Computed values

- SrCaPbSnO6 (Pc): r²SCAN harmonic mean of the directional hole effective masses 2.982 m0, largest normal-mode wavenumber at the simulation cell's Brillouin-zone center 666.9 cm-1, E_mix (ref. Sr₂PbSnO₆ and Ca₂PbSnO₆, both P21/c) 7.409 meV/atom
- potassium cadmium zirconium oxide (K₂CdZrO₄) (I-4): r²SCAN (remark: doubtful) harmonic mean of the directional hole effective masses 2.991 m0